Computed values

- PdTa2S6 (C2/m): r2SCAN+rVV10 Pd–S nearest-neighbor distance 2.33 Å, Ta–S nearest-neighbor distance 2.48 Å
- In3BiS6 (P21/m): r2SCAN+rVV10 In–S nearest-neighbor distance 2.51 Å, Bi–S nearest-neighbor distance 2.66 Å